Calculated properties

r2SCAN run on diffusion of the pair of substitutional Nb and a vacancy on Ni sites along the Σ5 (310)[001] symmetric tilt grain boundary in CsCl-type NiAl (remark: not checked against measurements) finished: ΔE_seg (reference: same defect in bulk NiAl, negative = segregation favored) = -2.37 eV